Simulation summary

SrPtCuZn [R3m]
functional: PET-OMat-S (machine-learned potential)
remark: without LO-TO splitting
highest Γ-point phonon frequency: 210 cm-1

ordered Mg0.25Cd0.25Zn0.5 [I4/mmm, #139], lattice fixed to that of MgAuZn2
functional: GGA-PBEsol
remark: without LO-TO splitting
highest Γ-point phonon frequency: 276 cm-1

Co3Ga4Mn [P4/mmm, #123], +3% uniaxial deformation along [001], cell otherwise fixed
functional: HSE
density of states within about 0.2 eV of the Fermi energy: 0.302 states/eV per atom
spin polarization ratio near the Fermi energy: -31.60 %
maximum local spin moment: 4.288 μB
strain-induced change in total energy: 1.214 meV/atom
uniaxial normal stress (compression negative): 1.300 GPa

Ca2O7Sn2Sr [I4/mmm, #139]
functional: GGA-PBEsol
atomic volume: 14 Å^3/atom

IrPt4 [I4/m], +2% uniaxial strain along [110]
functional: GGA-PBEsol
remark: without LO-TO splitting
highest Γ-point phonon frequency: 181 cm-1

ZrPt2S2Te4 [P3m1]
functional: BEEF-vdW
density of states within about 0.2 eV of the Fermi energy: 0.395 states/eV per atom

BaCu2P4 [Fddd, #70]
functional: GGA-PBEsol
formation enthalpy: -0.3 eV/atom

MgZnSn2O6 [R3]
functional: r²SCAN
atomic volume: 11 Å^3/atom